Zn4HfGeO8 (C2/m) by WC → theoretical band-gap energy 1.42 eV
In₂Ga₃Al₂P₇ (R3m, no. 160) by r2SCAN → theoretical band-gap energy 1.47 eV